Simulation summary

crystal & space group & case & method & remark & result \\
\hline
ordered Mg$_{0.5}$Cd$_{0.5}$Se$_{0.5}$S$_{0.5}$ & P3m1, No. 156 & - & HSE06 & - & E$_{form}$ -1.1 eV atom⁻¹ \\
In$_{2}$AlAsSe$_{3}$ & Cm, No. 8 & - & HSE06+D3 & - & E$_{form}$ -0.6 eV atom⁻¹ \\
ScNbN2 & P63/mmc & - & r²SCAN & - & density ρ 6.38 g/cm^3; energy relative to competing phases -107 meV atom⁻¹; cohesive energy E$_{c}$ 6.87 eV atom⁻¹ \\
Ag$_{2}$ZnSiSe$_{4}$ & Pmn2$_{1}$, No. 31 & - & HSE06 & - & volume per atom 24 Å³ per atom \\
SnSbTe3 & R3m & - & r²SCAN+rVV10 & - & magnetic moment per atom 0.0 Bohr magnetons per atom \\
Zr4C3O & Cmmm & - & r²SCAN & - & B$_{0}$ 227 GPa \\
zinc molybdenum oxide (ZnMoO$_{4}$) & C2/m, No. 12 & - & r²SCAN+U+rVV10 & - & magnetic moment per atom 0.0 Bohr magnetons per atom \\
BaSrPrNbO$_{6}$ & P-1, No. 2 & - & r²SCAN+rVV10 & - & B$_{0}$ 139 GPa \\
LaCoGe$_{2}$ & Cmcm, No. 63 & (131) slab & r²SCAN & on (131), O next to La, H to Ge and La & E$_{a}$(H$_{2}$O* dissociation, r2SCAN) 0.44 eV; r2SCAN transition-state energy for H$_{2}$O dissociation -0.331 eV \\
CsTl$_{3}$Se$_{2}$ & C2/m, No. 12 & - & r²SCAN & - & density ρ 6.86 g/cm^3; energy relative to competing phases 6 meV atom⁻¹; cohesive energy E$_{c}$ 2.69 eV atom⁻¹ \\
CrTi$_{2}$O$_{5}$ & P-1, No. 2 & neutral O vacancy & r²SCAN+U & - & change in net spin moment caused by a single vacancy 0.00 μ_B \\
LiRh$_{3}$ & Imm2, No. 44 & (121) slab & r²SCAN & - & specific surface energy 2.1 J/m² \\